{"compound": "In2PO5", "space_group": "P-1, triclinic", "system": "-1.5% isotropic strain within the (001) plane", "method": "PBE", "remark": "doubtful", "hole eff. mass (directional harmonic avg.) [m0]": 2.453}
{"compound": "AuGaBi2", "space_group": "P3m1, trigonal", "method": "PBEsol", "remark": "doubtful", "mean magnitude of the group velocity on the Fermi surface [10⁵ m/s]": 6.239}
{"compound": "InGa3N4", "space_group": "Pm, monoclinic", "method": "PET-OMAD-S (machine-learned potential)", "average volume per atom [Å³/atom]": 12}
{"compound": "NbWS3Se", "space_group": "P3m1, trigonal", "method": "PBE", "remark": "doubtful: it includes the strain energy of another functional's geometry", "enthalpy of formation [eV per atom]": -0.9}